DFT results

Compound & Space group & Functional & Result \\
\hline
orthorhombic Au7Cu2Pd3 & Fmmm, no. 69 & r2SCAN & intraband plasma frequency 6.80 eV; rms band velocity at the Fermi level 9.69 ×10⁵ m/s; λ × ρ_0 10.7 ×10⁻¹⁶ Ω m²; ω_p,min 6.61 eV; largest intraband plasma frequency 6.98 eV; ρλ product along the best axis 10.1 ×10⁻¹⁶ Ω m² \\
rhombohedral SSbY2 & R-3m, no. 166 & r²SCAN+rVV10 & intraband plasma frequency 4.08 eV; rms band velocity at the Fermi level 6.37 ×10⁵ m/s; λ × ρ_0 19.5 ×10⁻¹⁶ Ω m²; ω_p,min 3.92 eV; largest intraband plasma frequency 4.17 eV; ρλ product along the best axis 19.0 ×10⁻¹⁶ Ω m² \\
trigonal ScTe2Y & P-3m1, no. 164 & r²SCAN+rVV10 & intraband plasma frequency 3.20 eV; rms band velocity at the Fermi level 4.06 ×10⁵ m/s; λ × ρ_0 20.8 ×10⁻¹⁶ Ω m²; ω_p,min 2.90 eV; largest intraband plasma frequency 3.74 eV; ρλ product along the best axis 15.6 ×10⁻¹⁶ Ω m² \\
orthorhombic Ag5Al2Ga & Immm, no. 71 & r2SCAN & intraband plasma frequency 6.86 eV; rms band velocity at the Fermi level 10.3 ×10⁵ m/s; λ × ρ_0 11.5 ×10⁻¹⁶ Ω m²; ω_p,min 6.28 eV; largest intraband plasma frequency 7.26 eV; ρλ product along the best axis 10.2 ×10⁻¹⁶ Ω m² \\
orthorhombic FeGaSc & Imma, no. 74 & r2SCAN & intraband plasma frequency 3.76 eV; rms band velocity at the Fermi level 3.66 ×10⁵ m/s; λ × ρ_0 15.7 ×10⁻¹⁶ Ω m²; ω_p,min 3.04 eV; largest intraband plasma frequency 4.22 eV; ρλ product along the best axis 13.5 ×10⁻¹⁶ Ω m² \\
Hf2BiP & P63/mmc & r2SCAN & intraband plasma frequency 2.48 eV; rms band velocity at the Fermi level 4.65 ×10⁵ m/s; λ × ρ_0 41.9 ×10⁻¹⁶ Ω m²; ω_p,min 2.35 eV; largest intraband plasma frequency 2.55 eV; ρλ product along the best axis 39.6 ×10⁻¹⁶ Ω m² \\
rhombohedral Au4Mg3 & R-3, no. 148 & r2SCAN & intraband plasma frequency 6.43 eV; rms band velocity at the Fermi level 10.3 ×10⁵ m/s; λ × ρ_0 12.9 ×10⁻¹⁶ Ω m²; ω_p,min 6.34 eV; largest intraband plasma frequency 6.47 eV; ρλ product along the best axis 12.8 ×10⁻¹⁶ Ω m² \\
tetragonal LaNi9Si2 & I41/amd, no. 141 & r2SCAN & intraband plasma frequency 2.70 eV; rms band velocity at the Fermi level 2.58 ×10⁵ m/s; λ × ρ_0 19.4 ×10⁻¹⁶ Ω m²; ω_p,min 2.14 eV; largest intraband plasma frequency 3.58 eV; ρλ product along the best axis 12.3 ×10⁻¹⁶ Ω m² \\
tetragonal FeO6Ru2 & P42/mnm, no. 136 & r²SCAN+U & intraband plasma frequency 1.13 eV; rms band velocity at the Fermi level 1.59 ×10⁵ m/s; λ × ρ_0 65.8 ×10⁻¹⁶ Ω m²; ω_p,min 0.78 eV; largest intraband plasma frequency 1.61 eV; ρλ product along the best axis 35.4 ×10⁻¹⁶ Ω m² \\
TiCo4Ga & F-43m & r2SCAN & intraband plasma frequency 3.68 eV; rms band velocity at the Fermi level 2.11 ×10⁵ m/s; λ × ρ_0 8.31 ×10⁻¹⁶ Ω m²; spin polarization P of the electric current -7 % \\
La6Zn5Bi & Cmmm & r2SCAN & intraband plasma frequency 2.27 eV; rms band velocity at the Fermi level 2.87 ×10⁵ m/s; λ × ρ_0 32.1 ×10⁻¹⁶ Ω m²; ω_p,min 2.22 eV; largest intraband plasma frequency 2.33 eV; ρλ product along the best axis 27.3 ×10⁻¹⁶ Ω m² \\
tetragonal Bi2FeO6Zn & P4mm, no. 99 & r²SCAN+U & intraband plasma frequency 0.45 eV; rms band velocity at the Fermi level 1.27 ×10⁵ m/s; λ × ρ_0 339 ×10⁻¹⁶ Ω m²; ω_p,min 0.04 eV; largest intraband plasma frequency 0.55 eV; ρλ product along the best axis 227 ×10⁻¹⁶ Ω m² \\
monoclinic Ni8Si3Y & C2/c, no. 15 & r2SCAN & intraband plasma frequency 2.21 eV; rms band velocity at the Fermi level 1.80 ×10⁵ m/s; λ × ρ_0 20.0 ×10⁻¹⁶ Ω m²; ω_p,min 2.07 eV; largest intraband plasma frequency 2.36 eV; ρλ product along the best axis 17.6 ×10⁻¹⁶ Ω m² \\
tetragonal As4Ba2Pd3Pt & P-4m2, no. 115 & r2SCAN & intraband plasma frequency 4.13 eV; rms band velocity at the Fermi level 4.91 ×10⁵ m/s; λ × ρ_0 16.4 ×10⁻¹⁶ Ω m²; ω_p,min 1.16 eV; largest intraband plasma frequency 4.99 eV; ρλ product along the best axis 11.3 ×10⁻¹⁶ Ω m² \\
tetragonal La4Mg3Y & P4/mmm, no. 123 & r2SCAN & intraband plasma frequency 2.57 eV; rms band velocity at the Fermi level 3.32 ×10⁵ m/s; λ × ρ_0 27.0 ×10⁻¹⁶ Ω m²; ω_p,min 0.99 eV; largest intraband plasma frequency 3.07 eV; ρλ product along the best axis 19.1 ×10⁻¹⁶ Ω m² \\
monoclinic C3Ta5Ti & C2/m, no. 12 & r2SCAN & intraband plasma frequency 4.12 eV; rms band velocity at the Fermi level 4.66 ×10⁵ m/s; λ × ρ_0 14.3 ×10⁻¹⁶ Ω m²; ω_p,min 3.39 eV; largest intraband plasma frequency 5.01 eV; ρλ product along the best axis 9.93 ×10⁻¹⁶ Ω m² \\